We ran r²SCAN+rVV10//rev-vdW-DF2 on the reaction Al(N(CH3)2)* → Al* + N(CH3)2* on Al/Ir-terminated IrAl(110) (remark: this method puts whole depositions too far uphill) and found that its reaction energy with each species adsorbed separately is 0.92 eV.

We ran B2GP-PLYP-D3(BJ)//ωB97X-D3(BJ) on dissociative electron attachment to gas-phase HSCH2CH2SH yielding H⁻ and HSCHCH2SH (parent molecule: 1,2-ethanedithiol) (remark: not checked against measurements) and found that its minimum energy thermochemically required for the reaction at 0 K is 3.34 eV.

When the reaction RuCp2 → C10H9Ru* + H* (by C-H scission, with the H going to the surface's N; RuCp2 = bis(cyclopentadienyl)ruthenium) at a full inhibitor layer of butylphosphonic acid (bound by BuPO3H2 → PC4H10O3* + ½ H2; 5.6 per nm²) on clean TiN(100) (1.78 nm² of surface per supercell) is calculated with rev-vdW-DF2//r²SCAN+rVV10 (remark: not checked against measurements; a surface atom is drawn up, over an unknown barrier; from a constrained structure, not a true saddle), the TS energy relative to separated reactants is 14.38 eV and the change in transition-state energy due to the inhibitor (inhibited − uninhibited, most favorable site on each) is 13.96 eV.

When the hydrogen interstitial in 2H-MoS2 [P63/mmc] (2H polytype, lattice fixed to experiment, defect charge 0, point group Cs) is calculated with HSE, the hydrogen–sulfur bond distance in the defect center is 1.382 Å.

When the reaction Mo((CH3)3CN)* + O* → Mo(CH3C(CH2)(CH3)N)* + OH* on Mo(111) is calculated with harmonic transition-state theory on r²SCAN+rVV10//rev-vdW-DF2 (remark: the same calculation in rev-vdW-DF2 missed its lab check on barriers), the log10 of the forward reaction rate per site in s⁻¹ at unit coverages and 200 °C is 1.7, the log10 of the forward reaction rate per site in s⁻¹ at unit coverages and 300 °C is 3.6, the log10 of the forward reaction rate per site in s⁻¹ at unit coverages and 400 °C is 4.9 and the log10 kb (s⁻¹ per site, unit coverages) at 300 °C is 7.3.

When the gas-phase reaction PH2(NiPr2) → PH2 + NiPr2 is calculated with a collision-limit estimate on r²SCAN-D4//PBE0-D3(BJ) (remark: not checked against measurements), the log10 of an upper bound on the high-pressure rate constant in s⁻¹ at 200 °C is -6.8, the log10 of an upper bound on the high-pressure rate constant in s⁻¹ at 300 °C is -2.3 and the log10 of an upper bound on the high-pressure rate constant in s⁻¹ at 400 °C is 0.9.

We ran G0W0 from r²SCAN + r²SCAN+rVV10 relaxation energies on Zr on Zn's site in ZnTe [F-43m] (remark: spin-orbit coupling matters here, and is left out; less sure for a partly filled d or f shell; not converged with the cell's size; not checked against measurements) and found that its trap level Et − Ev (1+/2+) is 0.98 eV.

When AsH3 adsorption on Si(100)-2×1 with a single F on each atom of every dimer (adsorbed without dissociation, 0.85/nm²) is calculated with ωB97M-V//r²SCAN+rVV10 (remark: not checked against measurements), the adsorbate binding energy Eb (more negative = stronger binding) is -0.32 eV.

When the 12 O atoms (those within 4 Å of the defect) at an O vacancy (charge 0; the missing O was bonded to 3 In; nearest metals In at 1.8 Å, In at 1.8 Å, In at 2.5 Å, In at 3.4 Å and In at 3.7 Å) in am-In2O3 is calculated with r²SCAN (remark: not checked against measurements; a learned potential made the glass), the mean O 1s binding energy shift in the initial-state approximation, relative to the same atoms without the defect is 0.05 eV.

When wurtzite-type AlN with indium substituted on 4.17% and gadolinium on 4.17% of the cation sites (zero external stress, random alloy modelled by one Al44In2Gd2N48 SQS) is calculated with r²SCAN+rVV10, the effective CN of Al is 4.0, the mean Al bond length is 1.897 Å, the effective CN of In is 4.0, the mean In bond length is 2.114 Å, the effective CN of Gd is 4.0 and the mean Gd bond length is 2.210 Å.

When the reaction O-H* + Mo(PhEt)2 → O-Mo(PhEt)(PhEt·H)* (Mo(PhEt)2 = bis(ethylbenzene)molybdenum) at a full inhibitor layer of aniline (bound by aniline + OH* → C6H6N* + H2O; 4.5 per nm²), less one molecule per cell, on non-crystalline Al2O3 with 7.2 surface OH groups per square nanometer (1.11 nm² of surface per supercell) is calculated with rev-vdW-DF2//r²SCAN+rVV10 (remark: not checked against measurements; from a constrained structure, not a true saddle; one patch of a glass that a learned potential made; the slab has a lower form), the TS energy relative to separated reactants is 6.25 eV, the surface reaction barrier starting from the adsorbed state is 7.03 eV and the change in transition-state energy due to the inhibitor (inhibited − uninhibited, most favorable site on each) is 5.79 eV.

When the band of the symmetric N-H stretch of weakly hydrogen-bonded NH2 bonded to Al and Mo (one mode per cell) at the reacting site after the step N-H* + MoO2Cl2 → N-MoO2Cl* + HCl on AlN(10-10) with NH2 and H coadsorbed one per site on all first-layer Al and N atoms respectively (computational cell 0.9 nm² in area) is calculated with r²SCAN+rVV10 (remark: the product may have lower forms; rough for a hydrogen-bonded group), the anharmonic wavenumber estimated from a Morse potential is 3212 1/cm.

When one added water molecule (whole or as two hydroxyls) in amorphous In-Ga oxide (In:Ga = 1:1) (at a site beside a void where it rests at charge 0 as two hydroxyls, with O bonded to In at 2.15 Å, Ga at 2.19 Å, In at 2.34 Å, and O bonded to In at 2.21 Å, In at 2.29 Å) is calculated with HISS (remark: a learned potential made the glass; not checked against measurements, and a related check on crystals missed; one site in one model), the dissociation energy ΔE_diss (intact molecule → two hydroxyls) is -0.47 eV.

We ran rev-vdW-DF2//r²SCAN+rVV10 on the reaction Ge2H6(g) + H* → GeH3* + GeH4(g) (exchange with a surface group; the two bonds swap partners) at a surface Si atom on H-covered Si(001)-2×1, with one P atom just under the site (2.36 nm² cell) (remark: not checked against measurements) and found that its pre-reaction adsorption energy, negative when bound is -0.33 eV, its overall reaction energy, from separated reactants to separated products is -0.15 eV, its pre-desorption reaction energy, from separated reactants to adsorbed products is -0.37 eV and its product desorption energy is 0.21 eV.

We ran r²SCAN on the 11 O atoms (those within 4 Å of the defect) at interstitial H (charge -1; as H on metal; nearest metals In at 1.8 Å, Ga at 2.3 Å, Ga at 2.7 Å, Zn at 2.8 Å and Zn at 3.0 Å) in amorphous phase of In-Ga-Zn-O with 4:2:3 cation stoichiometry (remark: not checked against measurements; a learned potential made the glass; usually not the lowest form at this charge; without the cell's charged background, about 0.2 eV higher per unit of positive charge) and found that its mean O 1s binding energy shift in the initial-state approximation, relative to the same atoms without the defect is -0.04 eV.

When BH2N(C(CH3)(NCH3))(CH3)* → Me-amd* + BH2* on the Ru(0001) surface (Me-amd: N,N'-dimethylacetamidinate) is calculated with rev-vdW-DF2, the r(B···N) of the scissile bond in the transition structure is 2.51 Å, the abs(ν_imag) at the TS, rigid slab is 69 1/cm, the total net Bader charge of the adsorbed species in the TS geometry is -0.49 e and the ΔE_ZPE‡ for the forward reaction is -0.07 eV.

We ran ωB97M-V/C-PCM//B3LYP-D4 on the aqueous cleavage of the Si-Si bond of Si(AsH2)(SiH3)(OH)-SiH3 (a cluster model of silicon with arsenic) by HF2⁻ (3 additional explicit water molecules, 1 M etchant, associative mechanism) (remark: this method missed its lab check) and found that its ΔG‡ at 25 °C (maximum rise in G from the reactants or any prior minimum) is 71.5 kJ/mol and its common logarithm of the transition-state theory (TST) rate per bond per second in 1 molar etchant at 25 °C is 0.3.

We ran RPBE on rescaled r²SCAN geometries on a freestanding 0.65 nm (112) film of tetragonal TaP [I41md] (Ta-terminated upper face, dissimilar lower face, 6 atomic layers) (remark: this method missed its lab check on elements' work functions) and found that its WF (avg. of top and bottom faces) is 4.10 eV.

When an Al adatom on Al(111) is calculated with r²SCAN+rVV10, the shortest adatom–Al bond length at the global-minimum site is 2.64 Å, the adsorption height at the most stable site, measured from the clean surface's topmost atom is 1.95 Å, the absolute Hirshfeld spin moment of the adatom at its most stable site is 0.00 Bohr magnetons and the hcp-site energy referenced to the fcc site is -0.043 eV.

When MoCl5 adsorbed on a full inhibitor layer of 1,2,4-triazole (bound by triazole + NH2* → C2H2N3* + NH3; 3.4 per nm²), less one molecule per cell, on a-Si3N4 with an areal density of 4.3 per nm² for NH2 and 4.3 per nm² for NH (1.16 nm² slab cell, gas phase at 10 Pa) is calculated with transition-state theory on r²SCAN+rVV10 (remark: not checked against measurements; one patch of a glass that a learned potential made; the slab has a lower form; with estimated vibrations), the log10 of the equilibrium fractional coverage by the intact molecule at 400 °C, ignoring reactions is -2.1.

When a neutral Se atom interacting with a neutral Ba atom in vacuum (collision: head-on, energy: CM frame, electronic state: lowest found) is calculated with scalar-relativistic Hartree-Fock (remark: not checked against measurements), the closest-approach distance at 1000 eV is 0.686 Å and the closest-approach distance at 3000 eV is 0.4813 Å.

When the dissociative attachment process e + HNC → C + NH⁻ in the gas phase (parent molecule: hydrogen isocyanide) is calculated with r²SCAN-D4//ωB97X-D3(BJ) (remark: not checked against measurements), the minimum energy thermochemically required for the reaction at 0 K is 8.54 eV.

We ran HSE06 on r²SCAN geometries on a Ga atom (bonded to 4 O; 2.34 Å from the defect) at interstitial H (charge +1; as a hydroxyl; nearest metals Ga at 2.3 Å, Zn at 2.5 Å, In at 2.6 Å, Ga at 2.8 Å and Zn at 3.4 Å) in amorphous InGaZnO4 of low density (5.24 g/cm³) (remark: such values missed their lab check; a learned potential made the glass; includes a lasting rearrangement of the glass) and found that its ⁷¹Ga quadrupole coupling C_Q (eQV_zz/h) is -12.5 MHz.

We ran transition-state theory on r²SCAN+rVV10 with RPBE's prefactor on a single adatom of Ru on the Co(0001) substrate capped with one pseudomorphic Cu layer (remark: not checked against measurements; the added element's arrangement is assumed; only a scale, as the barrier is under 3 kT) and found that its Γ_hop per path in the easiest direction at 25 °C is 5.9e+11 s⁻¹, its Γ_hop per path in the easiest direction at 100 °C is 7.1e+11 s⁻¹, its Γ_hop per path in the easiest direction at 250 °C is 8.8e+11 s⁻¹ and its Γ_hop per path in the easiest direction at 400 °C is 9.9e+11 s⁻¹.

When an O atom (bonded to 2 In and 1 Ga; 3.89 Å from the defect) at interstitial H (charge -1; as a hydroxyl; nearest metals Zn at 2.3 Å, Zn at 2.4 Å, Ga at 2.5 Å, In at 2.7 Å and In at 3.0 Å) in amorphous In-Ga-Zn oxide (In:Ga:Zn = 1:2:1) is calculated with LAK on r²SCAN geometries (remark: such values missed their lab check; a learned potential made the glass; metals trap two of the electrons, and in HSE06 such forms are almost never as stable as charge +1), the C_Q(¹⁷O) is 3.70 MHz.

When Hf(OMe)4 adsorbed on amorphous SiO2 with 4.1 OH per nm² (coverage 0.69 per nm², intact) is calculated with r²SCAN+rVV10 (remark: one small patch, and a learned potential made the glass; the surface is metastable, as it has a lower form), the Bader net charge on the adsorbed molecule or its fragments is 0.04 e and the adsorption-induced change in vacuum level, ΔE_vac is -0.36 eV.

When an In atom (bonded to 4 O and 1 H; to 5 O without the defect; 1.90 Å from the defect) at an O vacancy holding one H (charge +1; as H on metal; the missing O was bonded to 1 In and 3 Zn; nearest metals Zn at 1.8 Å, In at 2.1 Å, Zn at 2.3 Å, Zn at 2.5 Å and Zn at 3.6 Å) in amorphous phase of In-Ga-Zn-O with 1:1:2 cation stoichiometry is calculated with r²SCAN (remark: such values missed their lab check, which had only other elements; a learned potential made the glass), the ¹¹⁵In C_Q is 171 MHz and the asymmetry parameter η of the electric field gradient tensor is 0.83.

When the decomposition of gaseous CHCl2I⁻ (loosely associated fragments) into neutral CHClI and the Cl⁻ anion is calculated with ωB97M-V//ωB97X-D3(BJ) (remark: not checked against measurements), the 0 K dissociation energy is 1.11 eV.

We ran transition-state theory on r²SCAN+rVV10 on HfCl4 adsorbed on a full inhibitor layer of N,N-dimethylaniline (bound by PhNMe2 → C8H10N* + ½ H2; 2.0 per nm²) on bare W(110) (1.48 nm² cell, gas at 10 Pa) (remark: not checked against measurements; with estimated vibrations) and found that its log10 of the equilibrium fractional coverage by the intact molecule at 250 °C, ignoring reactions is -3.6.

When an O atom (bonded to 1 Ga and 2 Zn; 2.54 Å from the defect) at interstitial H (charge -1; as H on metal; nearest metals Zn at 1.7 Å, In at 1.9 Å, Zn at 2.8 Å, Zn at 2.9 Å and Zn at 3.2 Å) in amorphous In-Ga-Zn oxide (In:Ga:Zn = 1:3:6) is calculated with r²SCAN (remark: such values missed their lab check; a learned potential made the glass; usually not the lowest form at this charge), the C_Q(¹⁷O) is 4.69 MHz and the asymmetry parameter η of the electric field gradient tensor is 0.73.

We ran DD-PBE0 on the fluorine-on-oxygen substitutional defect in amorphous indium-gallium-zinc oxide (In:Ga:Zn molar ratio of 1:4:1) (O position with first-shell Ga at 1.90, 1.90, 1.92 Å in the undefected host, EF at the CB minimum, (1/2)F2 and (1/2)O2 as energy references) (remark: a learned potential made the glass; not checked against measurements; one site in one model; may include the glass's own relaxation; includes a lasting rearrangement of the glass) and found that its E_form, charge state -1 is -0.10 eV.

When hydrogen transfer from HCHO* to the Sc/Si-terminated ScSi(010) surface (c < a < b axis convention) to give HCO* and H* is calculated with r²SCAN+rVV10//rev-vdW-DF2 (remark: the same calculation in rev-vdW-DF2 missed its lab check), the activation energy from the adsorbed reactant is 1.03 eV and the ETS relative to the gas-phase reactant is -1.27 eV.